First-principles data

PtTe2 (P-3m1), neutral Pt vacancy, 27-atom cell, Te-rich
functional: PET-OMat-S (machine-learned potential)
energy of formation: 0.82 eV